First-principles data

PET-OMat-S (machine-learned potential) gives 4H-carborundum ((0001) biaxial strain, ε = -2.4%) an E_strained − E_unstrained of 23.11 meV per atom and a mean in-plane stress σ∥ (positive = tensile) of -15.34 GPa. PET-OMat-S (machine-learned potential) predicts that ScZrRuCo intermetallic (P4mm) ((100) biaxial strain, ε = -1.2%) has an E_strained − E_unstrained of 4.180 meV per atom and a mean in-plane stress σ∥ (positive = tensile) of -3.466 GPa. r²SCAN predicts that Al2PAs (P3m1) (uniaxial strain ε = +1.5% along [0001]) has an E_strained − E_unstrained of 2.385 meV per atom and a uniaxial stress (tension positive) of 2.368 GPa. r2SCAN+D3(BJ)-ATM predicts that wurtz-stannite MgCu2SiSe4 (uniaxial strain ε = -1.2% along [010]) has an E_strained − E_unstrained of 0.670 meV per atom and a uniaxial stress (tension positive) of -0.821 GPa. BEEF-vdW gives the scandium aluminum nitride ScAlN2 (R3m) ((0001) biaxial strain, ε = +1%) an E_strained − E_unstrained of 2.359 meV per atom and a mean in-plane stress σ∥ (positive = tensile) of 3.046 GPa. LDA gives zincblende magnesium telluride (+2% [001] uniaxial strain, lateral dimensions fixed) an E_strained − E_unstrained of 1.966 meV per atom and a uniaxial stress (tension positive) of 0.947 GPa. SG4 predicts that KZrF5 (Immm) (-1.5% biaxial strain in the (001) plane) has an E_strained − E_unstrained of 3.979 meV per atom and a mean in-plane stress σ∥ (positive = tensile) of -1.650 GPa. r²SCAN predicts that YN (P63/mmc) (+4.5% shear strain between [1-100] and [11-20]) has an E_strained − E_unstrained of 2.316 meV per atom and a stress in shear of 0.962 GPa. r²SCAN gives Hg2Zn3S2Te3 (R3m) ((10-10) biaxial strain, ε = -0.5%) an E_strained − E_unstrained of 0.322 meV per atom and a mean in-plane stress σ∥ (positive = tensile) of -0.403 GPa. PET-OMat-S (machine-learned potential) gives magnesium metasilicate post-perovskite (Cmcm) (+1.12% shear deformation between [010] and [100]) an E_strained − E_unstrained of 0.182 meV per atom and a stress in shear of 0.638 GPa. MACE-MPA-0 (machine-learned potential) predicts that the titanium aluminum oxide TiAlO3 (R-3) ((0001) biaxial strain, ε = +1%) has an E_strained − E_unstrained of 2.314 meV per atom and a mean in-plane stress σ∥ (positive = tensile) of 3.756 GPa. r²SCAN gives InGa3P3Sb (R3m) ((0001) biaxial strain, ε = -0.5%) an E_strained − E_unstrained of 0.586 meV per atom and a mean in-plane stress σ∥ (positive = tensile) of -0.798 GPa. MACE-MPA-0 (machine-learned potential) predicts that titanium(IV) oxide-II (Pbcn) ((001) biaxial strain, ε = -1.5%) has an E_strained − E_unstrained of 4.661 meV per atom and a mean in-plane stress σ∥ (positive = tensile) of -4.851 GPa. AM05 gives SrMgAgSn2 intermetallic (I-4m2) (uniaxial strain ε = -3% along [001]) (remark: doubtful) an E_strained − E_unstrained of 5.994 meV per atom. PET-OMat-S (machine-learned potential) gives the indium gallium aluminum arsenide In2Ga2AlAs5 (I-4m2) ((001) biaxial strain, ε = -1.6%) an E_strained − E_unstrained of 3.624 meV per atom and a mean in-plane stress σ∥ (positive = tensile) of -1.408 GPa. MACE-MPA-0+D3(BJ) (machine-learned potential) predicts that antiperovskite Sr3SnO (Pm-3m) (uniaxial strain ε = +0.8% along [001]) has an E_strained − E_unstrained of 0.443 meV per atom and a uniaxial stress (tension positive) of 0.663 GPa. HSE06 predicts that AgSn2 intermetallic (Fm-3m) ((111) biaxial strain, ε = +0.8%) has an E_strained − E_unstrained of 0.194 meV per atom and a mean in-plane stress σ∥ (positive = tensile) of 0.148 GPa. r²SCAN gives Cu4Sn (I4/m) (+1.6% biaxial strain in the (001) plane) (remark: doubtful) an E_strained − E_unstrained of 1.725 meV per atom. MACE-MPA-0 (machine-learned potential) gives the scandium gallium aluminum nitride Sc2GaAlN4 (I-4) (+2.4% (001) biaxial strain, out-of-plane dimension fixed) an E_strained − E_unstrained of 12.22 meV per atom and a mean in-plane stress σ∥ (positive = tensile) of 5.949 GPa. WC predicts that the cadmium lead sulfide CdPb2S3 (Immm) ((001) biaxial strain, ε = +1.6%) has an E_strained − E_unstrained of 4.481 meV per atom and a mean in-plane stress σ∥ (positive = tensile) of 1.826 GPa. PET-MAD-S 1.6 (machine-learned potential) predicts that SrBi2O6 (P-31m) (+4.5% biaxial strain in the (10-10) plane, other dimensions held) has an E_strained − E_unstrained of 32.95 meV per atom and a mean in-plane stress σ∥ (positive = tensile) of 6.318 GPa. r²SCAN gives Ga2PAs (P3m1) (+3.38% shear deformation between [11-20] and [1-100]) an E_strained − E_unstrained of 4.061 meV per atom and a stress in shear of 1.792 GPa. Stillinger-Weber (force field) predicts that Cd3Zn2Se2Te3 (Imm2) ((010) biaxial strain, ε = -1%) has an E_strained − E_unstrained of 1.580 meV per atom and a mean in-plane stress σ∥ (positive = tensile) of -0.862 GPa. mBEEF predicts that ZnTe (F-43m) (-0.5% biaxial strain in the (001) plane) has an E_strained − E_unstrained of -0.034 meV per atom and a mean in-plane stress σ∥ (positive = tensile) of -0.421 GPa. PET-OMat-S+D3(BJ) (machine-learned potential) predicts that 3R-MoSSe (R3m) (-1.5% biaxial strain in the (0001) plane) has an E_strained − E_unstrained of 6.595 meV per atom and a mean in-plane stress σ∥ (positive = tensile) of -3.816 GPa. AM05 predicts that sodium lutetium sulfide (R-3m) ((0001) biaxial strain, ε = +3%) has an E_strained − E_unstrained of 14.12 meV per atom and a mean in-plane stress σ∥ (positive = tensile) of 3.421 GPa. SevenNet-l3i5+D3(BJ) (machine-learned potential) predicts that 1T-PtS2 (P-3m1) (+1.5% shear strain between [1-100] and [0001]) has an E_strained − E_unstrained of 0.358 meV per atom and a stress in shear of 0.424 GPa. optB88-vdW predicts that romarchite (tin(II) oxide) (uniaxial strain ε = -2% along [110]) has an E_strained − E_unstrained of 3.680 meV per atom and a uniaxial stress (tension positive) of -3.037 GPa. PET-OMAD-S (machine-learned potential) gives PbSiGe6 (I-4) (+3% (001) biaxial strain, out-of-plane dimension fixed) an E_strained − E_unstrained of 16.55 meV per atom and a mean in-plane stress σ∥ (positive = tensile) of 3.420 GPa. PET-OMat-S (machine-learned potential) gives Cu5In intermetallic (C2/m) ((001) biaxial strain, ε = -1.5%) an E_strained − E_unstrained of 4.084 meV per atom and a mean in-plane stress σ∥ (positive = tensile) of -3.372 GPa. r²SCAN gives the lead tin zinc sulfide PbSn2ZnS4 (Cm) (+3% (100) biaxial strain, out-of-plane dimension fixed) an E_strained − E_unstrained of 9.671 meV per atom and a mean in-plane stress σ∥ (positive = tensile) of 1.866 GPa. SevenNet-l3i5 (machine-learned potential) gives the yttrium bismuth oxide Y2BiO2 (I4/mmm) ((100) biaxial strain, ε = -1.2%) an E_strained − E_unstrained of 1.668 meV per atom and a mean in-plane stress σ∥ (positive = tensile) of -1.072 GPa.